{"compound": "ZrCuSn", "space_group": "P-6m2", "system": "As at the Sn position (As_Sn), 1 in 12", "method": "HSE06 hybrid DFT", "substitution energy [eV]": -0.39}